cubic In₂O₃, Hf_In, charge +1, on the In site with 6 O at 2.13 to 2.23 Å by r2SCAN (remark: such values missed their lab check) → average initial-state O 1s core-level shift (CLS, binding-energy scale) from pristine bulk for 2 atoms in the shell 2.1 Å from the defect center, lower in value of the shell's 2 environments 0.43 eV, mean O 1s BE shift vs. defect-free bulk in the initial-state approximation (2 atoms 2.1 Å from the defect centre, higher-valued of 2 groups at this distance) 0.52 eV, initial-state O 1s core-level binding-energy shift relative to the perfect crystal, averaged over 2 atoms 2.2 Å from the defect center 0.42 eV, initial-state O 1s core-level binding-energy shift relative to the perfect crystal, averaged over 2 atoms 3.8 Å from the defect center 0.38 eV
monoclinic HfO₂, Si_Hf-V_O complex, charge +2, at a 3-fold site of O and a 4-fold site of O, C1 symmetry, local vibrational mode: the highest of 2 by RPBE at r2SCAN's lattice (remark: its lab check passed, but had no case like this; may lie within the host's longitudinal optical band) → harmonic vibrational frequency 833 cm⁻¹
Re at the bcc Mo Σ9 (114)[1-10] symmetric tilt GB, one solute atom per 0.84 nm² by PBEsol (remark: only its sign in r2SCAN was checked against measurements) → Rice-Wang ΔW_sep per solute, most favorable free-surface site on either side of the fracture (< 0 embrittling) 0.42 eV
clean GaAs (110), neutral C atom on As's site, 1.35 nm² cell by RPBE//r2SCAN+rVV10 (remark: r2SCAN+rVV10 missed its lab check) → ΔE_seg from layer 6 to the surface layer, negative when the atom prefers the surface layer 0.45 eV, energy change on moving the atom from the sixth layer to the second layer -0.08 eV, segregation energy from the sixth atomic layer to the third atomic layer, negative if favourable 0.15 eV, energy of the atom in the fourth layer relative to the sixth layer -0.02 eV
acac adsorbed on Al-terminated θ-CuAl2(001), acac: acetylacetonate by rev-vdW-DF2 (remark: this method missed its lab check; the surface itself rearranges) → ΔE_f (vs. CH₄(g), H₂O(g), H₂(g)) 2.55 eV
gas-phase dissociative electron attachment e⁻ + SnMe3(OPh) → SnMe2(OPh) + CH3⁻ by PBE0-D3(BJ)//ωB97X-D3(BJ) (remark: not checked against measurements) → E_th (thermochemical, 0 K) 2.91 eV
gas-phase reaction Ru(EtCp)2 + C6H5OH → Ru(OC6H5)(EtCp) + EtCpH, second reactant: a molecular model of a phenolic hydroxyl; surface modeled: an oxidised carbon mask, or a resist; EtCpH: 1-ethylcyclopentadiene by ωB97X-D3(BJ) → new H–C bond length in the second product 1.11 Å, Mayer bond order (MBO) of the newly formed H–C bond in the second product 0.92
the gas-phase dissociative electron attachment e⁻ + SnHBr → SnBr⁻ + H by B2GP-PLYP-D3(BJ)//ωB97X-D3(BJ) (remark: not checked against measurements) → E_th (thermochemical, 0 K) 1.04 eV